DFT results

[r²SCAN] tetragonal TaWIr2 [No. 123]: mean Bader charge on tantalum atoms = 1.45 e, mean Bader charge on tungsten atoms = 0.71 e, mean Bader charge on iridium atoms = -1.08 e